Simulation summary

At the DFT (PBEsol) level, the band of the symmetric Mo-F stretch of F bonded to Mo (one mode per cell) at the reacting site after the step O-MoF5* + H2O → O-MoF4(OH)* + HF (earlier: MoF6 binds at O-H and loses F as HF) on hydroxylated α-Al2O3(0001), with 15.3 bridging OH per nm² (1.4 nm² cell) (remark: not checked against measurements; the product may have lower forms; less sure, as it couples to atoms that were held; rough, from few k-points) shows an infrared band strength per cell, summed over the two in-plane axes of 130 km/mol.
At the r²SCAN molecular dynamics level, the recoil ejection of CuBr from the surface of initially clean Cu(111) with 4.6 Br atoms added per nm² (CuBr with its shared ligands kicked outward normal to the surface, its Cu bonded to 9 surface Cu atoms and its Br atoms making 2 bonds to surface Cu, Cu 2.02 Å under the uppermost atom, 0.66 nm², 0 K, one run at 5.127 eV recoil) shows a CuBr restoring force (t = 234.66 fs) of 0.62 eV/Å and a CuBr restoring force (t = 342.28 fs) of 0.15 eV/Å.